Within PBEsol, Co3PtCu4 [No. 10] (+1.6% biaxial strain in the (001) plane, other dimensions held) is found to have a magnetic moment per atom of 0.63 μ_B/atom. Within HISS, Ga6AlPSb6 [No. 44] is found to have a calculated minimum direct band gap of 1.356 eV and a directionally averaged hole effective mass (harmonic mean) of 0.203 m0. Within LDA, Ta3Zn [No. 223] (remark: doubtful) is found to have an electronic DOS in a window of about ±0.2 eV centered on the Fermi energy of 1.231 states/eV per atom. CaAg2SnSe4 [I-42m] was studied in PBEsol, where its electron effective mass m* equals 0.11 m0. Within PET-MAD-S 1.6+D3(BJ) (machine-learned potential), SnPt2S3Se3 [No. 156] (remark: without LO-TO splitting) is found to have a highest Γ-point phonon frequency of 340 cm-1. Within PBEsol, Fe2Rh4InGa [No. 123] is found to have a magnetic moment per atom of 1.04 μ_B/atom. Within LDA, CrFe4Rh [No. 216] (+0.75% biaxial strain in the (001) plane) (remark: doubtful) is found to have a magnetic moment per atom of 0.84 μ_B/atom. Within SCAN, gamma-molybdenum monocarbide (+1.5% biaxial strain in the (0001) plane) is found to have a cell volume per atom of 10.5 Å³/atom.